Computed values

1. NaPdIn2 (P4/mmm): r2SCAN volume 22.0 Å³ per atom
2. BeGa2O4 (P-3m1, trigonal): r2SCAN mean electron mass 0.36 electron masses
3. Ca2MgPd3 (R-3m): r2SCAN energy of formation -0.69 eV per atom
4. Sm2ThAlC (P42/mmc): r2SCAN energy of formation -0.36 eV per atom